Ag$_3$Au$_{12}$Ga in P4/mmm, #123, neutral gold on the silver site (site 1 of 2), 32-site supercell by r²SCAN => average nearest-neighbor outward relaxation at the defect site 0.004 angstrom, maximum atomic displacement in the host lattice 0.007 angstrom
La$_4$SbTe$_7$ in P$\bar{4}$m2, #115, neutral lanthanum-site vacancy (next to 9 Te), 24-site supercell by PBEsol (remark: doubtful) => DOS within ~0.4 eV of E$_F$ 0.380 states/eV per atom
AgAuTi$_4$ in P4/mmm, #123, neutral titanium-site vacancy (next to 4 Ag and 8 Ti), relative to the pure elements, supercell of 24 atoms by r²SCAN => E$_f$ 2.74 eV
CsH$_3$Mg in R$\bar{3}$m, #166, substitutional sodium on the magnesium site (site 1 of 2), 16.7% Na doping by r²SCAN => lattice parameter a 6.227 angstrom, c lattice constant 22.89 angstrom, average of the 6 shortest interatomic distances from the doping site 2.256 angstrom, change in cell volume per atom 2.995 %